[DFT (PBE)] Dy4Rh6CoSi6 [Im-3m]: formation energy = -0.9 eV per atom